Calculated properties

## gaseous SnCl3(NHMe), name: trichloro(methylamido)tin
G0W0@ωB97X-D3(BJ)//ωB97X-D3(BJ) results
remark: not checked against measurements
electron binding energy of occupied level 14, numbered downward from the highest with degenerate levels taken together: 27.7 eV

## gaseous SbH(NEtMe)2, name: bis(ethylmethylamido)hydridoantimony
G0W0@ωB97X-D3(BJ)//ωB97X-D3(BJ) results
remark: not checked against measurements
electron binding energy of occupied level 14, numbered downward from the highest with degenerate levels taken together: 17.8 eV
electron binding energy of occupied level 15, numbered downward from the highest with degenerate levels taken together: 19.2 eV
electron binding energy of occupied level 16, numbered downward from the highest with degenerate levels taken together: 19.7 eV
electron binding energy of occupied level 17, numbered downward from the highest with degenerate levels taken together: 21.7 eV
electron binding energy of occupied level 18, numbered downward from the highest with degenerate levels taken together: 23.8 eV
electron binding energy of occupied level 19, numbered downward from the highest with degenerate levels taken together: 27.3 eV

## gaseous tmeda, name: tetramethylethylenediamine
G0W0@ωB97X-D3(BJ)//ωB97X-D3(BJ) results
remark: not checked against measurements
electron binding energy of occupied level 14, numbered downward from the highest with degenerate levels taken together: 21.6 eV
electron binding energy of occupied level 15, numbered downward from the highest with degenerate levels taken together: 22.8 eV
electron binding energy of occupied level 16, numbered downward from the highest with degenerate levels taken together: 23.9 eV
electron binding energy of occupied level 17, numbered downward from the highest with degenerate levels taken together: 28.1 eV
electron binding energy of occupied level 18, numbered downward from the highest with degenerate levels taken together: 28.7 eV